First-principles data

With DFT-r2SCAN, we obtain for a neutral Mn-on-Zr antisite in Hf3Zr3MnSn2 (space group P31m) (27-atom cell, from the pure elements) a formation energy of 0.35 eV.